Computed values

BiPd (space group P6_3/mmc)
functional: r2SCAN
shear modulus of elasticity: 26 GPa
E-modulus: 72 GPa

FeNbSb half-Heusler, temperature: 300, bands: hse06, carriers: electrons, doping: 19
functional: AMSET without the carriers' screening of phonons (r2SCAN's bands fitted to HSE06's, with spin-orbit coupling)
AMSET-calculated electron mobility μe at 300 K: 394 cm² V⁻¹ s⁻¹
AMSET-calculated n-type mobility at 300 K along the axis with the second-highest mobility: 394 cm² V⁻¹ s⁻¹
POP share of the total electron scattering rate at 300 K (pure crystal): 78 %
intrinsic electron–polar-phonon scattering rate at 300 K: 10.7 per ps
electron mobility at n = 10¹⁹ cm⁻³ and 300 K (AMSET): 266 cm² V⁻¹ s⁻¹
electrical conductivity σ calculated with AMSET for 10¹⁹ cm⁻³ electron doping at 300 K: 427 S/cm

Cu3O2 (space group Cmmm)
functional: r2SCAN+U
largest site-resolved magnetic moment: 0.65 μB
μ0M: 0.00 T
min(E_non-FM) − EFM: -22 meV per magnetic atom

Mg3ZnS4 (space group P-43m), temperature: 300
functional: Boltzmann equation in r2SCAN
direction-averaged lattice contribution to the thermal conductivity at 300 K from Boltzmann transport theory at the r2SCAN level: 17.63 W/(m K)
smallest principal value of the lattice thermal conductivity tensor at 300 K calculated with the r²SCAN functional: 17.6 W/(m K)
κL anisotropy (max/min) at 300 K from the r²SCAN phonon BTE: 1.00
average phonon broadening relative to mode frequency at 300 K from the BTE with the r2SCAN functional: 0.77 %
Wigner coherence term as a fraction of the total lattice thermal conductivity at 300 K (r2SCAN, Boltzmann transport): 1.47 %

Ba6PtHf5O18 (space group R-3m)
functional: r2SCAN
cell volume per atom: 14.9 Å³ per atom

CuHfSi2 (112) (space group P4/nmm)
functional: PBEsol
vacuum work function: 4.48 eV

ordered Mg0.25Zn0.75O (space group P-43m)
functional: r2SCAN
magnetic moment per atom: 0.00 μ_B/atom

TiZr2O3 (space group P-62m), gap: HSE06, wavelength: 430, period: 100, width: 30, height: 150
functional: Meep, on r2SCAN+U
extinction ratio of the wire-grid polarizer at 430 nm: 28.1 dB
WGP transmittance T at λ = 430 nm: 74 %

CuNi3O6 (space group Cmmm)
functional: r2SCAN
cell volume per atom: 9.1 Å³ per atom

Ni6Dy3CaP6O2 (space group Pmma)
functional: r2SCAN
remark: 4f levels left out
calculated band gap: 0.00 eV

Tl8CaO5 (space group R-3m)
functional: r2SCAN
cell volume per atom: 22.4 Å³ per atom

ZnCoMn5N7 (space group Cm)
functional: r2SCAN
shear modulus of elasticity: 122 GPa
E-modulus: 311 GPa

HfOBr2 (space group Imm2)
functional: r2SCAN
calculated band gap: 2.80 eV

CsLiSi2Te3 (space group R3c)
functional: r2SCAN
cell volume per atom: 35.8 Å³ per atom

Al4Mn3Ge2 (001) (space group C2)
functional: r2SCAN
vacuum work function: 4.11 eV

Sc2(CH2O2N)(OCN)(OH)3F (space group P1)
functional: HSE06
remark: without LO-TO splitting
top zone-centre optical mode: 3823 1/cm